silver gallium telluride(010) surface in P2₁/c, 8.2 Å film by HISS → VBM depth below vacuum 5.93 eV